DFT results

Crystal  Space group  Case  Functional  Remark  Result
TiW4  I4/m  -  r²SCAN+rVV10  -  DOS near EF (about ±0.2 eV) 0.550 states/eV per atom
Zr-Mo-Au compound Zr2MoAu  P4/mmm  (110)-oriented surface, 9.6 Å thick film  HSE03+SOC  -  DOS near EF (about ±0.2 eV) 0.685 states/eV per atom
Sc3BC3  -  (110) film, film thickness ~12 Å, plane indexed on the ordered lattice, Mg replacing the outermost Sc atoms  DFT-HSE06  -  DOS near EF (about ±0.2 eV) 0.263 states/eV per atom
Ca-Zn-In compound Ca2Zn3In  Cm  -  DFT-HSE06  -  DOS near EF (about ±0.2 eV) 0.379 states/eV per atom
Ca-Pd-In compound CaPdIn2  Cmcm  (001)-oriented surface, 7.7 Å thick film  vdW-DF2  doubtful  DOS near EF (about ±0.2 eV) 0.670 states/eV per atom
Mg-Ag-Cu compound MgAg2Cu  -  (100) film, ~10 Å thick ({110} of the parent tetragonal lattice), outermost Ag replaced by Cd  DFT-r2SCAN  -  DOS near EF (about ±0.2 eV) 0.323 states/eV per atom
TiCrCN  P4mm  (110)-oriented surface, 10.4 Å thick film  DFT-r2SCAN  -  DOS near EF (about ±0.2 eV) 0.359 states/eV per atom; spin polarisation in the vicinity of the Fermi level 48.89 %; largest local magnetic moment (spin contribution) 2.509 Bohr magnetons
TiTaZnC  R3m  (11-20) surface, 9.2 Å film  DFT-r2SCAN  -  DOS near EF (about ±0.2 eV) 0.538 states/eV per atom
Au-Cu compound AuCu  I4_1/amd  -  HSEsol+SOC  -  DOS near EF (about ±0.2 eV) 0.236 states/eV per atom; avg. Fermi velocity vF 12.99 10⁵ m/s
Ni-Al compound NiAl2  I4/mmm  (100)-oriented surface, 10.0 Å thick film  DFT-HSE06  -  DOS near EF (about ±0.2 eV) 0.426 states/eV per atom
Mg-Ga compound Mg3Ga  Pm-3m  (111)-oriented surface, 12.5 Å thick film  DFT-r2SCAN  doubtful  DOS near EF (about ±0.2 eV) 0.372 states/eV per atom
Zr-Ag-Al compound ZrAgAl  -  (100) film, film thickness ~11 Å  mBEEF  -  DOS near EF (about ±0.2 eV) 0.699 states/eV per atom